Calculated properties

## a-In-Ga-O (cation ratio In:Ga = 1:2), Ga atom (bonded to 4 O; 3.78 Å from the defect) at interstitial H (charge -1; as a hydroxyl; nearest metals Ga at 2.5 Å, Ga at 2.6 Å, In at 2.9 Å, In at 3.1 Å and Ga at 3.3 Å)
r2SCAN meta-GGA results
remark: such values missed their lab check; a learned potential made the glass; it may ionize in a larger cell; metals trap two of the electrons, and in HSE06 such forms are almost never as stable as charge +1
nuclear quadrupole coupling constant C_Q of ⁷¹Ga: -19.6 MHz
η (EFG): 0.77

## a-In-Ga-O (cation ratio In:Ga = 1:5), Ga atom (bonded to 4 O; 3.25 Å from the defect) at an O vacancy holding one H (charge -1; as H on metal; the missing O was bonded to 3 Ga; nearest metals Ga at 1.9 Å, Ga at 2.1 Å, Ga at 2.2 Å, Ga at 3.2 Å and Ga at 3.3 Å)
HSE06 on r2SCAN geometries results
remark: such values missed their lab check; a learned potential made the glass; metals trap two of the electrons, and in HSE06 such forms are almost never as stable as charge +1
nuclear quadrupole coupling constant C_Q of ⁷¹Ga: -17.4 MHz